First-principles data

Calculations on Ag2Ni3Cl8 (space group C2/m) with r2SCAN+U shifted to the HSE06 gap yield a refractive index extrapolated to infinite wavelength of 1.92, an electronic part of the relative permittivity (εel) of 3.68, an optical constant n at 589 nm of 1.97, a long-wavelength Δn of 0.016, a birefringence at 589 nm of 0.020 and a reciprocal dispersive power of 26.

With r2SCAN shifted to the HSE06 gap, we obtain for triclinic Pu4Na3O12 (space group P-1) a refractive index extrapolated to infinite wavelength of 2.18, an electronic part of the relative permittivity (εel) of 4.76, an optical constant n at 589 nm of 2.36, a long-wavelength Δn of 0.131, a birefringence at 589 nm of 0.165 and a photon energy at which the direct absorption coefficient reaches 1 μm⁻¹ of 2.34 eV.

Calculations on monoclinic Np4Na3O12 (space group C2/c) with r2SCAN shifted to the HSE06 gap yield a refractive index extrapolated to infinite wavelength of 2.07, an electronic part of the relative permittivity (εel) of 4.28, an optical constant n at 589 nm of 2.15, a long-wavelength Δn of 0.091, a birefringence at 589 nm of 0.104 and a reciprocal dispersive power of 14.

With r2SCAN shifted to the HSE06 gap, we obtain for spinel Al2ZnSe4 a refractive index extrapolated to infinite wavelength of 2.63, an electronic part of the relative permittivity (εel) of 6.91, an optical constant n at 589 nm of 2.80, a photon energy at which the direct absorption coefficient reaches 1 μm⁻¹ of 2.61 eV, a calculated energy difference ΔE (absorption onset minus band gap) of 0.11 eV and a photon energy at which the direct absorption coefficient reaches 10 μm⁻¹ of 3.83 eV.

Calculations on orthorhombic MoGaSr4O8 (space group Cmmm) with r2SCAN+U shifted to the HSE06 gap yield a refractive index extrapolated to infinite wavelength of 2.07, an electronic part of the relative permittivity (εel) of 4.29, an optical constant n at 589 nm of 2.16, a long-wavelength Δn of 0.030, a birefringence at 589 nm of 0.059 and a photon energy at which the direct absorption coefficient reaches 1 μm⁻¹ of 2.31 eV.

With r2SCAN+U shifted to the HSE06 gap, we obtain for orthorhombic VBaOF4 (space group Fdd2) a refractive index extrapolated to infinite wavelength of 1.65, an electronic part of the relative permittivity (εel) of 2.71, an optical constant n at 589 nm of 1.66, a long-wavelength Δn of 0.099, a birefringence at 589 nm of 0.107 and a reciprocal dispersive power of 54.

Calculations on orthorhombic TaBiCa2O6 (space group Cmc21) with r2SCAN shifted to the HSE06 gap + SOC yield a refractive index extrapolated to infinite wavelength of 1.98, an electronic part of the relative permittivity (εel) of 3.91, an optical constant n at 589 nm of 2.03, a long-wavelength Δn of 0.105, a birefringence at 589 nm of 0.119 and a reciprocal dispersive power of 28.

Calculations on monoclinic C8H5ClO3 (space group P21/c) with r2SCAN+rVV10 shifted to the HSE06 gap yield a refractive index extrapolated to infinite wavelength of 1.88, an electronic part of the relative permittivity (εel) of 3.54, an optical constant n at 589 nm of 1.97, a long-wavelength Δn of 0.261, a birefringence at 589 nm of 0.292 and a reciprocal dispersive power of 11.

Calculations on monoclinic TiCrAgS4 (space group P2/m) with r2SCAN shifted to the HSE06 gap yield a refractive index extrapolated to infinite wavelength of 3.54, an electronic part of the relative permittivity (εel) of 12.6, an optical constant n at 589 nm of 3.34, a long-wavelength Δn of 0.474, a birefringence at 589 nm of 0.630 and a photon energy at which the direct absorption coefficient reaches 1 μm⁻¹ of 0.73 eV.

With r2SCAN shifted to the HSE06 gap, we obtain for monoclinic K2CaCu6O18As4 (space group C2) a refractive index extrapolated to infinite wavelength of 1.81, an electronic part of the relative permittivity (εel) of 3.29, an optical constant n at 589 nm of 1.86, a long-wavelength Δn of 0.045, a birefringence at 589 nm of 0.055 and a reciprocal dispersive power of 21.

With r2SCAN shifted to the HSE06 gap, we obtain for monoclinic Au2ZnF12 (space group C2/c) a refractive index extrapolated to infinite wavelength of 1.82, an electronic part of the relative permittivity (εel) of 3.33, an optical constant n at 589 nm of 1.88, a long-wavelength Δn of 0.020, a birefringence at 589 nm of 0.021 and a reciprocal dispersive power of 21.

Calculations on orthorhombic PbCs2GeO4 (space group Pmmn) with r2SCAN shifted to the HSE06 gap yield a refractive index extrapolated to infinite wavelength of 1.88, an electronic part of the relative permittivity (εel) of 3.55, an optical constant n at 589 nm of 1.93, a long-wavelength Δn of 0.042, a birefringence at 589 nm of 0.049 and a reciprocal dispersive power of 24.

With r2SCAN shifted to the HSE06 gap, we obtain for monoclinic TiAg2SrF8 (space group P2/m) a refractive index extrapolated to infinite wavelength of 1.64, an electronic part of the relative permittivity (εel) of 2.68, an optical constant n at 589 nm of 1.67, a long-wavelength Δn of 0.063, a birefringence at 589 nm of 0.076 and a reciprocal dispersive power of 25.

Calculations on orthorhombic PBr3 (space group Pnma) with r2SCAN+rVV10 shifted to the HSE06 gap yield a refractive index extrapolated to infinite wavelength of 2.01, an electronic part of the relative permittivity (εel) of 4.02, an optical constant n at 589 nm of 2.08, a long-wavelength Δn of 0.213, a birefringence at 589 nm of 0.242 and a reciprocal dispersive power of 19.

Calculations on Rb2CdCrCl6 (space group I4/mmm) with r2SCAN+U+rVV10 shifted to the HSE06 gap yield a refractive index extrapolated to infinite wavelength of 1.82, an electronic part of the relative permittivity (εel) of 3.30, an optical constant n at 589 nm of 1.96, a long-wavelength Δn of 0.110, a birefringence at 589 nm of 0.309 and a photon energy at which the direct absorption coefficient reaches 1 μm⁻¹ of 2.35 eV.

Calculations on triclinic Ni2AgTeO6 (space group P1) with r2SCAN+U shifted to the HSE06 gap yield a refractive index extrapolated to infinite wavelength of 2.53, an electronic part of the relative permittivity (εel) of 6.43, an optical constant n at 589 nm of 3.00, a long-wavelength Δn of 0.532, a birefringence at 589 nm of 1.757 and a photon energy at which the direct absorption coefficient reaches 1 μm⁻¹ of 1.45 eV.